Computed values

With DFT-PBEsol, we obtain for Al₄SnFe₇ (space group P3̄m1) a B0 of 144 GPa.
With v2-sregTM, we obtain for ScIr2Cd (space group Fm-3m) (on the lattice of ScIr2In) a theoretical electronic band gap of 0.00 eV.
Calculations on SnGaIr₂Fe₄ (space group P4̄m2) with DFT-PBEsol yield an enthalpy of formation of -0.09 eV per atom.
Calculations on NaSbTe2 (space group C2/c) with DFT-HSE06 yield an a-axis lattice constant of 8.845 Å, a lattice constant b of 9.268 Å, a length of lattice vector c of 7.684 Å, a mass density of 4.993 g cm⁻³ and an average nearest-neighbor distance of 2.898 Å. Experimentally, NaSbTe2 (cubic, Fm-3m) has a density of 5.24 g/cm³ (calculated from lattice parameters; quenched, metastable).
Calculations on Sb₃GaPAs₃ (space group Cm) with DFT (LDA) (remark: doubtful: it includes the strain energy of another functional's geometry) yield an enthalpy of formation of 0.12 eV per atom.
With DFT-PBEsol, we obtain for MgLi₂F₄ (space group Cmmm) a theoretical electronic band gap of 7.71 eV.
With LAK, we obtain for PtIrBa₂O₆ (space group Fm3̄m) a V/N of 13.9 Å³/atom.
Calculations on InNaSc₂Se₄ (space group P2/m) with DFT-r2SCAN yield a mass density of 4.618 g cm⁻³, an average nearest-neighbor distance of 2.821 Å, an a-axis lattice constant of 6.814 Å, a lattice constant b of 3.930 Å, a length of lattice vector c of 7.647 Å and a β (conventional cell) of 107.3 °.
With rev-vdW-DF2, we obtain for ReMoS₄ (space group P6̄m2) an a-axis lattice constant of 3.175 Å, a length of lattice vector c of 12.14 Å, a mass density of 6.428 g cm⁻³ and an average nearest-neighbor distance of 2.408 Å.
With r2SCAN+D3(BJ), we obtain for TaS2 (space group R-3m) (+2% uniaxial strain along [0001]) a density of states within about 0.2 eV of the Fermi energy of 0.501 states/eV per atom, an elastic strain energy of 1.012 meV atom⁻¹ and a longitudinal stress in uniaxial tension (+) or compression (−) of 0.888 GPa.
Calculations on Ir₈Zr (space group I4/mmm) with DFT-r2SCAN yield an a-axis lattice constant of 8.293 Å, a length of lattice vector c of 3.902 Å, a mass density of 20.16 g cm⁻³ and an average nearest-neighbor distance of 2.731 Å.
With DFT (LDA), we obtain for dimanganese nitride (space group Pbcn) (ferromagnetically ordered) a magnetic moment per atom of 1.03 μ_B/atom.
Calculations on CdPb₃S₄ (space group I4/mmm) with DFT-PBEsol yield a density of states within about 0.4 eV of the Fermi energy of 0.063 states/eV per atom and an energy relative to the ordered P4/mmm structure of 4.500 meV atom⁻¹.
With non-SCC DFTB (tight binding), we obtain for stishovite (silicon dioxide) an energy per atom referenced to the C2/m structure of -47.35 meV atom⁻¹.
With DFT-r2SCAN, we obtain for titania(B) (uniaxial strain ε = +1% along [100]) an elastic strain energy of 0.712 meV atom⁻¹ and a longitudinal stress in uniaxial tension (+) or compression (−) of 2.114 GPa.
With DFT-r2SCAN, we obtain for Al₂NiSc (space group Cmcm) (uniaxial strain ε = +3.6% along [100]) a V/N of 16.0 Å³/atom.
With DFT-PBEsol, we obtain for NbMoCo (space group P1) a mass density of 9.544 g cm⁻³, an average nearest-neighbor distance of 2.491 Å, an a-axis lattice constant of 5.269 Å, a lattice constant b of 5.646 Å and a length of lattice vector c of 6.227 Å.
With DFT (LDA), we obtain for Bi₃Ni₂MnS₆ (space group C2/m) a magnetic moment per atom of 0.13 μ_B/atom.
With MACE-MPA-0 (machine-learned potential), we obtain for InGa₂B₂Bi₅ (space group R3m) a B0 of 43 GPa.
With DFT-r2SCAN, we obtain for In3Ga3P2As4 (space group P3m1) a V/N of 24.7 Å³/atom.
With r2SCAN+rVV10, we obtain for Nb4Ru4CN3 (space group P-1) an enthalpy of formation of -0.66 eV per atom.
With r2SCAN+D3(BJ), we obtain for C₃BrN (space group P2₁/m) (at p = 4 GPa) an electron effective mass m* of 0.77 m0.
Calculations on ferroelectric lithium tantalate (space group R3c) (uniaxial strain ε = -1% along [11̄00]) with TASK yield an electron effective mass m* of 1.05 m0.
With GAM, we obtain for NbCo4Pt (space group F-43m) (+3% biaxial strain in the (001) plane) a magnetic moment per atom of 1.08 μ_B/atom.